Calculated properties

Formula  Space group  Case  Method  Remark  Result  experiment
NaNbF3  Imma  -  PBEsol  doubtful: the cells may be in different spin or electronic states, so their differences needn't come from the stated change  theoretical density 4.650 g cm⁻³; average nearest-neighbour interatomic distance 2.115 Å; a-axis lattice constant 4.946 Å; b-axis length 9.407 Å; cell parameter along the c axis 5.307 Å; mean distance d_avg of the 6 nearest atoms from the Nb site 2.190 Å  -
V3Pd2Pt  P4/mmm  +0.8% axial strain in the [110] direction  mBEEF  doubtful: the reference from which the result counts may be unsound  elastic strain energy -2.471 meV/atom; axial stress under uniaxial loading (tensile positive) 1.080 GPa  -
CrS  P6_3/mmc  -  r2SCAN  not the ground state  density of states within about 0.2 eV of the Fermi energy 0.421 states/eV per atom; ⟨v_F⟩ 2.821 10⁵ m/s; spin polarization around the Fermi energy 76.23 %; highest spin magnetic moment among all atomic sites 3.519 μ_B  CrS (C2/c): ordered moment = 3.4 μB (for Cr, 77 K)
SiSe2  Ibam  -1.5% axial strain in the [100] direction  r2SCAN+D3(BJ)  doubtful: it relaxed to a cell whose proportions differ from the given one's by over 8%  theoretical band gap 2.03 eV  unstrained SiSe2 (phase not stated): band gap = 2.4 eV
La2LuSn2  Immm  in the unit cell of La2ScSn2  r2SCAN  -  Debye temperature (elastic) 241.6 K  -
Nb3Co3Cu4  P3m1  -  PBEsol  -  magnetic moment per atom 0.45 Bohr magnetons per atom  -
ordered MnGaAl0.5In0.5  Cm  -  PET-OMat-S (machine-learned potential)  -  G_Hill 58.07 GPa; polycrystalline Young's modulus (Hill) 143.8 GPa; maximum zone-centre phonon frequency ω_max of the modelled cell 351.9 cm-1; E − E(Amm2 ordering) 2.760 meV/atom; Hill-averaged Poisson ratio 0.238; polycrystalline longitudinal elastic wave velocity v_l 5.201 km/s  -
Ca2HfO4  I4/mmm  -  HSE06  -  theoretical density 5.442 g cm⁻³; average nearest-neighbour interatomic distance 2.078 Å; a-axis lattice constant 4.041 Å; cell parameter along the c axis 12.06 Å; mean distance d_avg of the 6 nearest atoms from the Hf site 2.034 Å  -
Pt2Cu3Al5  P4/mmm  -  PBEsol  -  density of states within about 0.2 eV of the Fermi energy 0.277 states/eV per atom  -
Ba2Pt3CuSn4  P-4m2  +3% axial strain in the [001] direction  r2SCAN  -  density of states within about 0.2 eV of the Fermi energy 0.495 states/eV per atom; elastic strain energy 5.293 meV/atom; axial stress under uniaxial loading (tensile positive) 2.222 GPa  -
C4HN5  P2_1/c  +1.6% (010) biaxial strain  rVV10  doubtful  direction-averaged hole mass m_h (harmonic mean) 5.983 m0  -
NpRh2Ge2  I4/mmm  -  r2SCAN  -  cell volume per atom 17.9 Å^3/atom  -
BeZnTe2  Pm  Pm configuration, 50% heteroatomic pairs  PBEsol  -  theoretical density 5.520 g cm⁻³; average nearest-neighbour interatomic distance 2.486 Å; a-axis lattice constant 6.771 Å; b-axis length 8.234 Å; cell parameter along the c axis 7.115 Å; angle between the a and c axes of the conventional cell 90.00 deg  -
CaRuPb2O6  R3  R3 order with 43% unlike pairs  r2SCAN  -  formation enthalpy -1.57 eV per atom  -
PdAuAg2Sn6  P2  +1.6% uniaxial strain along [100], other dimensions held  PBEsol  -  density of states within about 0.2 eV of the Fermi energy 0.410 states/eV per atom; elastic strain energy 1.736 meV/atom; axial stress under uniaxial loading (tensile positive) 1.487 GPa  -
In2Ga5PBi6  R3m  -  LDA  doubtful: it includes the strain energy of another functional's geometry  formation enthalpy 0.07 eV per atom  -